r²SCAN gives the La-Zn-Cu compound La2Zn2Cu (space group No. 12) an average Zn-site bond length (first coordination sphere) of 3.042 Å.

r²SCAN gives Zn3GeO4 (space group No. 1) (remark: doubtful: a label or description may not fit the structure that was computed) an average Zn-site bond length (first coordination sphere) of 1.968 Å.

r²SCAN predicts that Ag5Zn3 (space group P2/m) has an average Zn-site bond length (first coordination sphere) of 2.772 Å.

r²SCAN gives zinc nitride (space group No. 12) an average Zn-site bond length (first coordination sphere) of 2.186 Å.

r²SCAN predicts that Zn2V2Se3S3 (space group Pm) (remark: doubtful: the result may have an error that comes from the set-up or the analysis) has an average Zn-site bond length (first coordination sphere) of 2.731 Å.

r2SCAN+D3(BJ) predicts that Zn2SO4 (space group No. 13) has an average Zn-site bond length (first coordination sphere) of 2.081 Å.

r²SCAN gives AuZn (space group P21/m) an average Zn-site bond length (first coordination sphere) of 2.747 Å.